Computed values

When a neutral Ar interstitial in Hf12TiAl3 [P4/mmm] (32-atom cell, from the pure elements) is calculated with r2SCAN+SOC (remark: doubtful: it includes the strain energy of another functional's geometry), the energy of formation is 6.6 eV.